{"formula": "2H β-CuCNS", "case": "-2.4% strain applied along the [1-100] axis", "xc": "PBEsol", "average transverse strain [%]": 0.763}
{"formula": "MoRh3Al2", "sg": "P4/mmm", "case": "+0.75% uniaxial strain along [001]", "xc": "r²SCAN", "average transverse strain [%]": -0.232}
{"formula": "Sc4CoAg3", "sg": "P4/mmm", "case": "+1.2% uniaxial strain along [001]", "xc": "PBEsol", "average transverse strain [%]": -0.533}
{"formula": "tetragonal VPd5Te", "sg": "P4/mmm, No. 123", "case": "-0.75% strain applied along the [001] axis", "xc": "PBEsol", "average transverse strain [%]": 0.303}